Simulation summary

According to SCAN+rVV10, CdNiSnSe₄ [I4̄, #82] (remark: not the ground state) has a magnetization M of 0.3 μB per atom.

At the DFT-HSE06 level, RuCo₈ [I4/mmm, #139] (remark: doubtful: the cell isn't fully relaxed) shows a magnetization M of 1.9 μB per atom.

According to DFT (LDA), Au₂AgCoIn₂ [C2, #5] (remark: not the ground state) has a magnetization M of 0.0 μB per atom.

According to PBEsol+U, NdIrSi3 [I4mm] has a magnetization M of 0.6 μB per atom.

At the optPBE-vdW level, FeCoSi2 [C2/m] shows a magnetization M of 0.3 μB per atom.

At the DFT-HSE06 level, Mn₂CSb [P6₃/mmc, #194] (lattice fixed to that of Nb₂CSb) shows a magnetization M of 2.0 μB per atom.

At the PBEsol+SOC level, SrMn₂P₂ [P3̄m1, #164] shows a magnetization M of 0.7 μB per atom.

At the DFT-PBEsol level, EuGe₂ [I4/mmm, #139] shows a magnetization M of 2.3 μB per atom.